compound, case, functional, remark, Bader charge of the reacting Mo atom at the transition state [e], Bader charge of the reacting C atom at the transition state [e], Bader charge of the reacting H atom at the transition state [e]
clean Mo(110), "reaction Ru(EtCp)2 → C14H17Ru* + H* (by C-H scission; Ru(EtCp)2 = bis(ethylcyclopentadienyl)ruthenium) at a full inhibitor layer of (dimethylamino)trimethylsilane (bound by SiMe3(NMe2) → SiC5H14N* + ½ H2; 2.0 per nm²), lateral cell area: 1.54 nm²", r²SCAN+rVV10, "the inhibitors move aside, over an unknown barrier", 0.22, -0.33, -0.11